First-principles data

Task: estimate the PBE0-D3(BJ)/SMD//B3LYP-D4 with 12 explicit outer waters result for the aqueous equilibrium [Ni(NO3)(H2O)5]⁺ ⇌ [Ni(NO3)(OH)(H2O)4] + H⁺ (ligand, in any protonation state: nitrate) (remark: the same calculation in ωB97M-V/SMD missed its lab check; the method's mean absolute error on like measurements is 2.2 log units).
Answer: ionisation constant pKa at 25 °C 7.5

Q: What does ωB97M-V/C-PCM//B3LYP-D4 with no outer waters and a literature proton hydration energy give for the aqueous equilibrium [Mn(H2O)6]²⁺ ⇌ [Mn(OH)(H2O)5]⁺ + H⁺ (remark: the same calculation in ωB97M-V/SMD missed its lab check)?
A: The ionisation constant pKa at 25 °C is 6.8.

Task: estimate the LC-ωPBE-D3(BJ)/SMD//B3LYP-D4 with no outer waters and a literature proton hydration energy result for the acid dissociation [Ag(H2O)5]⁺ ⇌ [Ag(OH)(H2O)] + 3 H2O + H⁺ in water (remark: the same calculation in ωB97M-V/SMD missed its lab check; the method's mean absolute error on like measurements is 4.1 log units; a structure keeps a stray imaginary mode).
Answer: ionisation constant pKa at 25 °C 9.7

Q: What does DLPNO-CCSD(T)/CBS//B3LYP-D4 plus ωB97M-V/SMD solvation with no outer waters and a literature proton hydration energy give for the reaction [NbF5(OH)]⁻(aq) ⇌ [NbOF5]²⁻(aq) + H⁺(aq) (remark: the same calculation in ωB97M-V/SMD missed its lab check; the method's mean absolute error on like measurements is 4.4 log units)?
A: The ionisation constant pKa at 25 °C is 1.3.

Task: estimate the ωB97M-V/SMD//B3LYP-D4 with no outer waters and a literature proton hydration energy result for the aqueous equilibrium [MnCl(H2O)5]⁺ ⇌ [MnCl(OH)(H2O)4] + H⁺ (remark: this method missed its lab check; the method's mean absolute error on like measurements is 4.1 log units; a structure keeps a stray imaginary mode).
Answer: ionisation constant pKa at 25 °C 13.4 and standard Gibbs free energy of reaction at 25 °C 76.6 kJ mol⁻¹

Task: estimate the r2SCAN-D4/SMD//B3LYP-D4 with 12 explicit outer waters result for the aqueous equilibrium [Cu(HSO4)(H2O)5]⁺ ⇌ [Cu(SO4)(H2O)5] + H⁺ (ligand, in any protonation state: sulfate) (remark: the same calculation in ωB97M-V/SMD missed its lab check; the method's mean absolute error on like measurements is 2.6 log units).
Answer: ionisation constant pKa at 25 °C -3.2

Task: estimate the DLPNO-CCSD(T)/CBS//B3LYP-D4 plus ωB97M-V/SMD solvation with no outer waters and a literature proton hydration energy result for [GaCl(H2O)5]²⁺(aq) ⇌ [GaCl(OH)(H2O)4]⁺(aq) + H⁺(aq) (remark: the same calculation in ωB97M-V/SMD missed its lab check; the method's mean absolute error on like measurements is 4.4 log units).
Answer: ionisation constant pKa at 25 °C -1.1

Task: estimate the r2SCAN-D4/SMD//B3LYP-D4 with no outer waters and a literature proton hydration energy result for the aqueous equilibrium [MoO2(H2O)4]²⁺ ⇌ [MoO2(OH)(H2O)3]⁺ + H⁺ (remark: the same calculation in ωB97M-V/SMD missed its lab check; the method's mean absolute error on like measurements is 4.0 log units).
Answer: ionisation constant pKa at 25 °C -14.0

Task: estimate the r2SCAN-D4/SMD//B3LYP-D4 with 12 explicit outer waters result for the acid dissociation equilibrium [Ti(OH)(H2O)5]³⁺ ⇌ [TiO(H2O)5]²⁺ + H⁺ in water (remark: the same calculation in ωB97M-V/SMD missed its lab check; the method's mean absolute error on like measurements is 2.6 log units).
Answer: ionisation constant pKa at 25 °C -1.8

Q: What does r2SCAN-D4/SMD//B3LYP-D4 with 12 explicit outer waters give for the acid dissociation equilibrium [Ru(NH3)2(H2O)4]³⁺ ⇌ [Ru(NH3)2(OH)(H2O)3]²⁺ + H⁺ in water (remark: the same calculation in ωB97M-V/SMD missed its lab check; the method's mean absolute error on like measurements is 2.6 log units)?
A: The ionisation constant pKa at 25 °C is -0.1.

Task: estimate the PBE0-D3(BJ)/SMD//B3LYP-D4 with no outer waters and a literature proton hydration energy result for [In(C2H4NO2)(H2O)4]²⁺(aq) ⇌ [In(C2H4NO2)(OH)(H2O)3]⁺(aq) + H⁺(aq) (ligand, in any protonation state: glycinate) (remark: the same calculation in ωB97M-V/SMD missed its lab check; the method's mean absolute error on like measurements is 4.1 log units).
Answer: ionisation constant pKa at 25 °C 2.5

Q: What does ωB97M-V/SMD//B3LYP-D4 with 12 explicit outer waters give for the aqueous equilibrium [MnF3(H2O)3]⁻ ⇌ [MnF3(OH)(H2O)2]²⁻ + H⁺ (remark: this method missed its lab check; the method's mean absolute error on like measurements is 1.6 log units)?
A: The ionisation constant pKa at 25 °C is 11.4 and the standard Gibbs free energy of reaction at 25 °C is 64.9 kJ mol⁻¹.

Q: What does DLPNO-CCSD(T)/CBS//B3LYP-D4 plus ωB97M-V/SMD solvation with no outer waters and a literature proton hydration energy give for the aqueous conversion of Si(C2H3O2)2(OH)2 and H2O into the Si(C2H3O2)2(OH)3⁻ anion and H⁺ (ligand, in any protonation state: acetate) (remark: the same calculation in ωB97M-V/SMD missed its lab check; the method's mean absolute error on like measurements is 4.4 log units)?
A: The ionisation constant pKa at 25 °C is 4.4.

Task: estimate the r2SCAN-D4/SMD//B3LYP-D4 with no outer waters and a literature proton hydration energy result for the deprotonation of C2H4N3⁺ to C2H3N3 and H⁺ in aqueous solution (ligand, in any protonation state: 1,2,3-triazole) (remark: the same calculation in ωB97M-V/SMD missed its lab check; the method's mean absolute error on like measurements is 3.4 log units).
Answer: ionisation constant pKa at 25 °C -0.8

Task: estimate the ωB97M-V/C-PCM//B3LYP-D4 with no outer waters and a literature proton hydration energy result for the aqueous equilibrium C4H6O4 ⇌ C4H5O4⁻ + H⁺ (ligand, in any protonation state: succinate) (remark: the same calculation in ωB97M-V/SMD missed its lab check).
Answer: ionisation constant pKa at 25 °C 8.3

Task: estimate the PBE0-D3(BJ)/SMD//B3LYP-D4 with 12 explicit outer waters result for the acid dissociation [RuF2(H2O)4]⁺ ⇌ [RuF2(OH)(H2O)3] + H⁺ in water (remark: the same calculation in ωB97M-V/SMD missed its lab check; the method's mean absolute error on like measurements is 2.2 log units).
Answer: ionisation constant pKa at 25 °C 3.4

Q: What does r2SCAN-D4/SMD//B3LYP-D4 with no outer waters and a literature proton hydration energy give for the dissociation of aqueous [Cr(OH)3(H2O)3] into H⁺ and [Cr(OH)4(H2O)2]⁻ (remark: the same calculation in ωB97M-V/SMD missed its lab check; the method's mean absolute error on like measurements is 4.0 log units)?
A: The ionisation constant pKa at 25 °C is 11.7.

Q: What does PBE0-D3(BJ)/SMD//B3LYP-D4 with 12 explicit outer waters give for the acid dissociation [Ni(HSO4)(H2O)5]⁺ ⇌ [Ni(SO4)(H2O)5] + H⁺ in water (ligand, in any protonation state: sulfate) (remark: the same calculation in ωB97M-V/SMD missed its lab check; the method's mean absolute error on like measurements is 2.2 log units)?
A: The ionisation constant pKa at 25 °C is -1.8.

Q: What does PBE0-D3(BJ)/SMD//B3LYP-D4 with 12 explicit outer waters give for the dissociation of aqueous [In(OH)3(H2O)3] into [In(OH)4(H2O)]⁻, H⁺ and H2O (remark: the same calculation in ωB97M-V/SMD missed its lab check; the method's mean absolute error on like measurements is 2.2 log units)?
A: The ionisation constant pKa at 25 °C is 10.4.

Task: estimate the ωB97M-V/SMD//B3LYP-D4 with no outer waters and a literature proton hydration energy result for the acid dissociation [Mo(OH)2(H2O)4]⁺ ⇌ [Mo(OH)3(H2O)3] + H⁺ in water (remark: this method missed its lab check; the method's mean absolute error on like measurements is 4.1 log units).
Answer: ionisation constant pKa at 25 °C 7.4 and standard Gibbs free energy of reaction at 25 °C 42.4 kJ mol⁻¹

Task: estimate the ωB97M-V/SMD//B3LYP-D4 with 12 explicit outer waters result for the acid dissociation [Cu(C4H5O6)(H2O)5]⁺ ⇌ [Cu(C4H4O6)(H2O)3] + 2 H2O + H⁺ in water (ligand, in any protonation state: L-tartrate) (remark: this method missed its lab check; the method's mean absolute error on like measurements is 1.6 log units).
Answer: ionisation constant pKa at 25 °C -4.4 and standard Gibbs free energy of reaction at 25 °C -25.0 kJ mol⁻¹

Task: estimate the LC-ωPBE-D3(BJ)/SMD//B3LYP-D4 with no outer waters and a literature proton hydration energy result for the aqueous equilibrium [TiO(C2H5NO2)(H2O)4]²⁺ ⇌ [Ti(C2H5NO2)(OH)3(H2O)2]⁺ + H⁺ (ligand, in any protonation state: glycinate) (remark: the same calculation in ωB97M-V/SMD missed its lab check; the method's mean absolute error on like measurements is 4.1 log units).
Answer: ionisation constant pKa at 25 °C -0.7

Q: What does LC-ωPBE-D3(BJ)/SMD//B3LYP-D4 with no outer waters and a literature proton hydration energy give for H⁺ release from [Cu(C3H4N2)(H2O)5]²⁺ yielding [Cu(C3H4N2)(OH)(H2O)3]⁺ + H2O in water (ligand, in any protonation state: pyrazole) (remark: the same calculation in ωB97M-V/SMD missed its lab check; the method's mean absolute error on like measurements is 4.1 log units)?
A: The ionisation constant pKa at 25 °C is 5.7.

Q: What does DLPNO-CCSD(T)/CBS//B3LYP-D4 plus ωB97M-V/SMD solvation with no outer waters and a literature proton hydration energy give for the dissociation of aqueous [SeO(OH)2] into H⁺ and [SeO2(OH)]⁻ (remark: the same calculation in ωB97M-V/SMD missed its lab check; the method's mean absolute error on like measurements is 4.4 log units)?
A: The ionisation constant pKa at 25 °C is 5.2.